Simulation summary

Calculations on the gas-phase dissociative ionization e⁻ + RuMeCl3 → RuMeCl2⁺ + Cl + 2 e⁻ with r2SCAN-D4//ωB97X-D3(BJ) (remark: not checked against measurements; a ground state's spin is unsure) yield an Eth (thermochemical, 0 K) of 11.62 eV.
Calculations on the gas-phase dissociative ionization e⁻ + Ta(NEt)I3 → Ta(NEt)I2⁺ + I + 2 e⁻ with r2SCAN-D4//ωB97X-D3(BJ) (remark: not checked against measurements) yield an Eth (thermochemical, 0 K) of 10.89 eV.
Calculations on the ionizing electron–Zn(NCO) collision yielding NCO⁺ + Zn + 2e in the gas phase with PBE0-D3(BJ)//ωB97X-D3(BJ) (remark: not checked against measurements) yield an Eth (thermochemical, 0 K) of 13.72 eV.
Calculations on the gas-phase dissociative ionization e⁻ + In(allyl)Me2 → In(allyl)Me⁺ + CH3 + 2 e⁻ with ωB97M-V//ωB97X-D3(BJ) (remark: not checked against measurements) yield an Eth (thermochemical, 0 K) of 8.58 eV.
With CCSD(T)//ωB97X-D3(BJ), we obtain for the gas-phase dissociative ionization e⁻ + W(PH3) → W⁺ + PH3 + 2 e⁻ (remark: not checked against measurements; a ground state's spin is unsure; the neutral has a lower form) an Eth (thermochemical, 0 K) of 8.50 eV.
With r2SCAN-D4//ωB97X-D3(BJ), we obtain for the gas-phase dissociative ionization e⁻ + WO(OMe) → W(OMe) + O⁺ + 2 e⁻ (remark: not checked against measurements; a ground state's spin is unsure) an Eth (thermochemical, 0 K) of 21.84 eV.
Calculations on dissociative electron ionisation of isolated CH3OO (products: O2, CH3⁺, 2 e⁻) (parent molecule: methylperoxyl radical) with CCSD(T)//ωB97X-D3(BJ) (remark: not checked against measurements) yield an Eth (thermochemical, 0 K) of 11.10 eV.
Calculations on dissociative electron attachment to gas-phase AgBr yielding Br⁻ and Ag with ωB97M-V//ωB97X-D3(BJ) (remark: not checked against measurements) yield an Eth (thermochemical, 0 K) of -0.37 eV.